LDA predicts that the Mo-Co-Al compound MoCo₂Al in Fm-3m (+3% uniaxial strain along [001], other dimensions held) has a magnetic moment of 0.44 μ_B/atom.
revPBE predicts that Cu₂InAlO₄ (copper indium aluminum oxide) in P-3m1 has an E_form of -1.35 eV atom⁻¹.
RPBE predicts that an isolated sheet of GeSb₂S₄ has a calculated band gap of 0.16 eV.
PBEsol gives HfZrTaN₃ (hafnium zirconium tantalum nitride) in P-3m1 an E_form of -1.69 eV atom⁻¹.